DFT results

## GaAlNAs in P3m1
DFT-PBEsol results
electronic density of states near the Fermi level (within about 0.2 eV): 0.130 states/eV per atom

## SnCSi6 in R3m
DFT-PBEsol results
electronic density of states near the Fermi level (within about 0.2 eV): 0.112 states/eV per atom